{"compound": "Cu6Be17Ga", "space_group": "R3m", "system": "(0001) surface, slab: large", "method": "r2SCAN meta-GGA", "Cl adsorption energy (r2SCAN) [eV]": -1.85, "ΔE_OH* (r2SCAN) [eV]": -2.16, "difference in adsorption energy (Cl minus OH) at the r2SCAN level [eV]": 0.31}